Simulation summary

S1 Se1 Zn2 (P3m1, #156), [0001] axis strained uniaxially by -1%
functional: DFT-PBEsol
hole effective mass m_h* harmonically averaged over directions: 0.342 m0
E_strain: 0.734 meV atom⁻¹
uniaxial normal stress (compression negative): -1.092 GPa

c-boron nitride, 3 GPa
functional: DFT-r2SCAN
hole effective mass m_h* harmonically averaged over directions: 0.502 m0

Ge1 Hf1 O8 Si1 Zr1 (I-4m2, #119), under biaxial strain of +3.6% in the (001) plane
functional: DFT-PBE
remark: doubtful
hole effective mass m_h* harmonically averaged over directions: 2.516 m0

Sr2HfTiO6 (P4/mmm), at 20 GPa
functional: DFT-PBEsol
remark: doubtful
hole effective mass m_h* harmonically averaged over directions: 1.146 m0

AlB3As4 (Pmm2)
functional: rev-vdW-DF2
hole effective mass m_h* harmonically averaged over directions: 0.469 m0

Ge5SiN8 (R-3m)
functional: PW91
hole effective mass m_h* harmonically averaged over directions: 0.781 m0

C1 In1 S1 Sc1 (P3m1, #156)
functional: vdW-DF-cx
remark: doubtful
hole effective mass m_h* harmonically averaged over directions: 0.360 m0

gallium arsenide, under +4.5% shear between [110] and [001]
functional: DFT-PBEsol
remark: doubtful: the gap is so narrow that the bands may be inverted
hole effective mass m_h* harmonically averaged over directions: 0.083 m0
expt.: unstrained GaAs (F-43m): hole mass = 0.48 m_e (density-of-states)

Ga8 S3 Se5 (Cm, #8)
functional: PBE+D3(BJ)
hole effective mass m_h* harmonically averaged over directions: 0.292 m0

Au1 Br2 Na1 (R-3m, #166), 2 GPa
functional: GLLB-SC
remark: doubtful
hole effective mass m_h* harmonically averaged over directions: 1.031 m0

Cu2 O2 Pb1 (C2/c, #15), under biaxial strain of -0.75% in the (010) plane
functional: SCAN
remark: doubtful
hole effective mass m_h* harmonically averaged over directions: 1.630 m0

HfZr3O8 (Pmm2), -2.4% uniaxial strain along [010]
functional: GLLB-SC
remark: doubtful
hole effective mass m_h* harmonically averaged over directions: 1.352 m0